Calculated properties

a-Ga-Zn-O (cation ratio Ga:Zn = 1:1), Ga atom (bonded to 4 O; 3.22 Å from the defect) at interstitial H (charge -1; as a hydroxyl; nearest metals Zn at 2.3 Å, Ga at 2.3 Å, Ga at 2.5 Å, Ga at 3.2 Å and Zn at 3.3 Å) by r2SCAN (remark: not checked against measurements; a learned potential made the glass; it may ionize in a larger cell; metals trap two of the electrons, and in HSE06 such forms are almost never as stable as charge +1; includes a lasting rearrangement of the glass; without the cell's charged background, about 0.2 eV higher per unit of positive charge; with the core hole its sign may differ) → Ga 1s BE shift (initial state only) vs. mean Ga BE of the defect-free film -0.59 eV, ΔE$_{B}$(Ga 1s, initial state) with respect to the same site in the defect-free cell -0.44 eV
clean Si(001)-(2×1) surface, band of the rock of SiH2 bonded to C and Si (mixed with the motion of the slab's own bonds; one mode per cell) at the reacting site after the step SiH3CH3(g) → SiH2CH3* + H* (at the two atoms of one dimer (bare Si and bare Si)), 2.4 nm² supercell by PBEsol (remark: not checked against measurements; the product may have lower forms; rough, from few k-points) → sum of the two in-plane components of the infrared intensity per cell 5.5 km/mol
bare C54-TiSi$_{2}$(001) slab, reaction Hf(NMe2)4 → C8H23HfN4* + H* (by C-H scission; Hf(NMe2)4 = tetrakis(dimethylamido)hafnium) at a full inhibitor layer of acetic acid (bound by AcOH → C2H3O2* + H*; 3.2 per nm²), less one molecule per cell,, 1.57 nm² surface unit cell by rev-vdW-DF2//r2SCAN+rVV10 (remark: not checked against measurements; the slab has a lower form) → apparent activation energy relative to the separated reactants -0.41 eV, activation barrier from the adsorbed state 1.09 eV, change in transition-state energy due to the inhibitor (inhibited − uninhibited, most favorable site on each) 1.84 eV, final-state energy with products adsorbed, relative to reactants at infinite separation -0.55 eV
amorphous HfO$_{2}$ film on amorphous InGa$_{3}$Zn$_{2}$O$_{8}$, O atom (bonded to 2 Ga at 1.90 to 2.06 Å, 1 Hf at 2.17 Å and 1 In at 2.29 Å; 0.9 Å into the amorphous InGa3Zn2O8 from the interface) in a stack by r2SCAN ΔSCF on HSE06 geometries (remark: atoms' shifts narrowly missed their lab check; one small model of the interface) → O 1s binding energy shift relative to the average inside the amorphous InGa$_{3}$Zn$_{2}$O$_{8}$ 0.36 eV
In-Ga-Zn oxide (amorphous, 2:1:1 metal atomic ratio), O atom (bonded to 3 In and 1 Ga; 3.55 Å from the defect) at interstitial H (charge -1; as H on metal; nearest metals In at 1.8 Å, In at 2.3 Å, Zn at 2.4 Å, Zn at 3.0 Å and Zn at 3.1 Å) by r2SCAN (remark: such values missed their lab check; a learned potential made the glass; usually not the lowest form at this charge) → ¹⁷O quadrupolar coupling constant C_Q 3.13 MHz, η (EFG) 0.09
cubic PtAl [P2$_{1}$3], self-supporting film (orientation (111), thickness 1.13 nm), asymmetric slab of 16 atomic layers, Pt-terminated top surface cut 0.87 Å above the next Al layer, T = 300 K, transport along [10$\bar{1}$] by PBEsol + non-self-consistent spin-orbit coupling on rescaled r2SCAN geometries (remark: not checked against measurements) → ballistic conductance per unit width 2.91 G₀/nm, ballistic conductance normalised to cross-sectional area 0.200 ×10¹⁵ S/m², per-area ballistic conductance ratio (G/A)/(G/A)_bulk 1.00, conductivity relative to bulk at the same constant relaxation time 0.570
tetragonal WOF$_{4}$ [I4] by optB88-vdW//rev-vdW-DF2 (remark: not checked against measurements; has imaginary modes) → formation energy per atom (from solid W and O₂ gas and F₂ gas) -2.8 eV per atom
amorphous Si$_{3}$N$_{4}$ with 4.3×10¹⁴ cm⁻² NH$_{2}$ and 4.3×10¹⁴ cm⁻² NH, reaction N-H* + AsH3 → N-AsH2* + H2, 1.16 nm² surface unit cell by r2SCAN+rVV10 (remark: one patch of a glass that a learned potential made; the saddle covers only part of the step; the slab has a lower form) → H-H separation at the saddle point (bond formed in the reaction) 2.03 angstrom, d$_{TS}$(As–N) of the bond formed in the reaction 2.07 angstrom, d$_{TS}$(N–H) of the bond cleaved in the reaction 1.02 angstrom, d$_{TS}$(As–H) of the bond cleaved in the reaction 1.79 angstrom, lower bound on ν$_{imag}$ of the transition state 234 1/cm
O at an interstitial site in amorphous In-Ga-Zn oxide (In:Ga:Zn = 5:1:6 at. ratio), at a site where it rests at charge 0 as a peroxide ion, with O bonded to In at 2.24 Å, In at 2.31 Å, Zn at 2.42 Å, and O bonded to In at 2.20 Å, In at 2.31 Å, In at 2.35 Å by DD-PBE0 (remark: a learned potential made the glass; not checked against measurements, and a related check on crystals missed; a single hole may be bound too weakly; one site in one model) → transition level ε(0/−) measured down from the CBM 0.30 eV, transition level ε(−/2−) measured down from the CBM 1.55 eV, transition level ε(0/−) measured from the VBM 2.62 eV, transition level ε(−/2−) measured from the VBM 1.37 eV
alpha-Al2O3 [R-3c], Si on Al's site, charge +1, no free-carrier scattering, 1e20 defects/cm³ by HSE06 (partly with r2SCAN force constants) + T-matrix and Boltzmann transport (remark: the same calculation in r2SCAN missed its lab check on dopants that give free carriers; the defect's scattering is probably a little low) → mean defect scattering rate of 2 THz phonons 0.020 ns⁻¹, mean defect scattering rate of 3 THz phonons 0.14 ns⁻¹, mean defect scattering rate of 4 THz phonons 0.65 ns⁻¹, mean defect scattering rate of 6 THz phonons 9.6 ns⁻¹, mean defect scattering rate of 8 THz phonons 35 ns⁻¹, mean defect scattering rate of 12 THz phonons 57 ns⁻¹
gas-phase dissociative electron attachment e⁻ + Si(NEtMe)(OMe)3 → Si(NEtMe)(OMe)2 + OCH3⁻ by B2GP-PLYP-D3(BJ)//ωB97X-D3(BJ) (remark: not checked against measurements) → thermochemical onset at 0 K 3.75 eV
H⁺ release from C$_{3}$H$_{7}$NO$_{2}$ forming C$_{3}$H$_{6}$NO$_{2}$⁻ in aqueous medium, ligand, in any protonation state: L-alaninate by DLPNO-CCSD(T)/CBS//B3LYP-D4 plus ωB97M-V/SMD solvation with no outer waters and a literature proton hydration energy (remark: the same calculation in ωB97M-V/SMD missed its lab check; the method's mean absolute error on like measurements is 3.2 log units) → pKa (25 °C) 11.6
(2×1) phase of H-covered Si(001), reaction Ge (second layer) + Si (top layer) → Ge (top layer) + Si (second layer) (direct exchange between the top two layers; the two bonded atoms swap places directly, with no adatom or vacancy to help), surface cell area 2.36 nm² by RPBE//r2SCAN+rVV10 (remark: not checked against measurements; a bare dimer is flat rather than buckled in some state) → reaction energy ΔE 0.09 eV
surface reaction cyclo[CH(SiCl$_{2}$)CHCHCHCH]* → (C5H5)* + SiCl$_{2}$* over the Si-terminated (110) plane of Mo$_{3}$Si by harmonic transition-state theory on r2SCAN+rVV10//rev-vdW-DF2 (remark: the same calculation in rev-vdW-DF2 missed its lab check on barriers; the barrier may be far too high, as the path may not begin at the reactant's lowest pose) → log10 of the forward rate constant in s⁻¹ at 200 °C 2.0, log10 of the forward rate constant in s⁻¹ at 300 °C 4.2, log10 of the forward rate constant in s⁻¹ at 400 °C 5.8, log10 k$_{b}$ (s⁻¹ per site, unit coverages) at 300 °C 7.2
I adsorbed on clean Cu(110), coverage 2.8 nm⁻², removal of one surface atom as CuI2(g), surface unit cell of 0.72 nm² by r2SCAN+rVV10 (remark: not checked against measurements; an upper bound) → lowest removal energy found among the sites, with any ligands supplied by the surface 5.58 eV
a-SiO$_{2}$ slab with 4.1 surface OH per nm², reaction O-H* + MoOF4 → O-MoOF3* + HF, 1.45 nm² periodic slab, gas held at 10 Pa by transition-state theory on r2SCAN+rVV10 (remark: this method missed its lab check on sticking probabilities; one patch of a glass that a learned potential made; the slab has a lower form) → Arrhenius activation energy E$_{a}$ with the adsorbed state as initial state, T = 250 °C 0.35 eV, log₁₀ of the Arrhenius prefactor for the surface reaction starting from the adsorbed state, in s⁻¹, at 250 °C 12.5, log k (base 10, k in s⁻¹) for the surface reaction from the adsorbed state at 250 °C 9.1, log10 of the rate constant of the reverse reaction in s⁻¹ at 250 °C 11.3, log10 of the reactive sticking coefficient at 250 °C 0.0